At the r2SCAN molecular dynamics level, a recoiling As atom in GaAs (space group F-43m) (bonded to 4 Ga, 144-atom cell at 0 K, kicked along [1 0.08 0.09], 55° from pointing at a bonded neighbour, on a line that passes 1.5 Å from the Ga atom 4.5 Å ahead, one trajectory after a recoil of 14.3 eV) shows a number of arsenic vacancies remaining of 1, a number of gallium vacancies remaining of 0.00, a total number of atoms left in interstitial, off-lattice or antisite positions of 2, a number of atoms that replaced another atom of the same element of 0.00 and a distance between the initial and final positions of the primary knock-on atom (PKA) of 5.4 Å.